Crystal & Space group & Case & Theory & Result \\
\hline
rhombohedral Ba3 Ir2 O9 & R$\bar{3}$c, rhombohedral & temperature: 300, mass of: Ba, mass: 300.0 & Boltzmann equation in r2SCAN, with Ba's mass set to 300 & mean width of the phonons, as a share of their frequency, at 300 K by the Boltzmann equation in r2SCAN, with one element's mass changed 2.05 %; share of the lattice thermal conductivity that is tunnelling between modes at 300 K by the Boltzmann equation in r2SCAN, with one element's mass changed 10.96 %; share of the heat-carrying phonons' scattering that is by four-phonon collisions at 300 K by the Boltzmann equation in r2SCAN, with one element's mass changed 14.2 %; free path beyond which half of the heat is carried at 300 K by the Boltzmann equation in r2SCAN, with one element's mass changed 16.2 nm \\
BaMn2As2 & P-3m1 & temperature: 300, mass of: Ba, mass: 40.1 & Boltzmann equation in r2SCAN, with Ba's mass set to 40.1 & mean width of the phonons, as a share of their frequency, at 300 K by the Boltzmann equation in r2SCAN, with one element's mass changed 0.80 %; share of the lattice thermal conductivity that is tunnelling between modes at 300 K by the Boltzmann equation in r2SCAN, with one element's mass changed 0.99 %; share of the heat-carrying phonons' scattering that is by four-phonon collisions at 300 K by the Boltzmann equation in r2SCAN, with one element's mass changed 7.2 %; free path beyond which half of the heat is carried at 300 K by the Boltzmann equation in r2SCAN, with one element's mass changed 29.1 nm \\
trigonal Bi2 Mg2 Yb1 & P$\bar{3}$m1, trigonal & temperature: 300, mass of: Yb, mass: 40.0 & Boltzmann equation in r2SCAN, with Yb's mass set to 40 & mean width of the phonons, as a share of their frequency, at 300 K by the Boltzmann equation in r2SCAN, with one element's mass changed 1.47 %; share of the lattice thermal conductivity that is tunnelling between modes at 300 K by the Boltzmann equation in r2SCAN, with one element's mass changed 1.00 %; share of the heat-carrying phonons' scattering that is by four-phonon collisions at 300 K by the Boltzmann equation in r2SCAN, with one element's mass changed 13.0 %; free path beyond which half of the heat is carried at 300 K by the Boltzmann equation in r2SCAN, with one element's mass changed 60.1 nm \\
Cr4GeS8 & F-43m & temperature: 300, mass of: Ge, mass: 28.1 & Boltzmann equation in r2SCAN, with Ge's mass set to 28.1 & mean width of the phonons, as a share of their frequency, at 300 K by the Boltzmann equation in r2SCAN, with one element's mass changed 0.59 %; share of the lattice thermal conductivity that is tunnelling between modes at 300 K by the Boltzmann equation in r2SCAN, with one element's mass changed 1.33 %; share of the heat-carrying phonons' scattering that is by four-phonon collisions at 300 K by the Boltzmann equation in r2SCAN, with one element's mass changed 2.5 %; free path beyond which half of the heat is carried at 300 K by the Boltzmann equation in r2SCAN, with one element's mass changed 145.6 nm \\
monoclinic Cd2 Hg2 Se3 Te1 & C2, monoclinic & temperature: 300, mass of: Hg, mass: 65.4 & Boltzmann equation in r2SCAN+rVV10, with Hg's mass set to 65.4 & mean width of the phonons, as a share of their frequency, at 300 K by the Boltzmann equation in r2SCAN, with one element's mass changed 10.83 % \\
orthorhombic Fe1 O7 Sb1 Y2 & Imma, orthorhombic & temperature: 300, mass of: Y, mass: 10.0 & Boltzmann equation in r2SCAN, with Y's mass set to 10 & mean width of the phonons, as a share of their frequency, at 300 K by the Boltzmann equation in r2SCAN, with one element's mass changed 8.19 % \\
Sc2SnTe4 & C2/m & temperature: 300, mass of: Sn, mass: 72.6 & Boltzmann equation in r2SCAN+rVV10, with Sn's mass set to 72.6 & mean width of the phonons, as a share of their frequency, at 300 K by the Boltzmann equation in r2SCAN, with one element's mass changed 2.85 %; share of the lattice thermal conductivity that is tunnelling between modes at 300 K by the Boltzmann equation in r2SCAN, with one element's mass changed 8.27 %; share of the heat-carrying phonons' scattering that is by four-phonon collisions at 300 K by the Boltzmann equation in r2SCAN, with one element's mass changed 8.2 %; free path beyond which half of the heat is carried at 300 K by the Boltzmann equation in r2SCAN, with one element's mass changed 13.4 nm \\
orthorhombic Hf1 Li1 Mn1 Se4 & Imma, orthorhombic & temperature: 300, mass of: Hf, mass: 54.9 & Boltzmann equation in r2SCAN, with Hf's mass set to 54.9 & mean width of the phonons, as a share of their frequency, at 300 K by the Boltzmann equation in r2SCAN, with one element's mass changed 4.01 %; share of the lattice thermal conductivity that is tunnelling between modes at 300 K by the Boltzmann equation in r2SCAN, with one element's mass changed 9.16 %; share of the heat-carrying phonons' scattering that is by four-phonon collisions at 300 K by the Boltzmann equation in r2SCAN, with one element's mass changed 17.7 %; free path beyond which half of the heat is carried at 300 K by the Boltzmann equation in r2SCAN, with one element's mass changed 29.0 nm \\